DFT results

When the gas-phase H-atom attack on Ni(dmap)2 that leaves Ni(CH3N(CH3)CH2CH(CH2)O)(dmap) and releases H2 (dmap: 1-dimethylamino-2-propoxide) is calculated with ωB97X-D3(BJ), the Hirshfeld charge q(Ni) in the first product is 0.17 e, the new H-H bond length (product 2) is 0.76 Å and the Mayer bond order of the new H-H bond in the second product is 1.00.
When the gas-phase abstraction Ni(EtCp)2 + H → Ni(cyclo[C(CH2CH2)CHCHCHCH])(EtCp) + H2 is calculated with ωB97X-D3(BJ), the Hirshfeld charge q(Ni) in the first product is 0.19 e, the new H-H bond length (product 2) is 0.76 Å and the Mayer bond order of the new H-H bond in the second product is 1.00.
We ran ωB97X-D3(BJ) on the gas-phase abstraction Ni(tmeda)Cl2 + OH → Ni(CH3N(CH3)CH2CHN(CH3)CH3)Cl2 + H2O (tmeda: tetramethylethylenediamine) (remark: spin-contaminated) and found that its Hirshfeld charge q(Ni) in the first product is 0.19 e.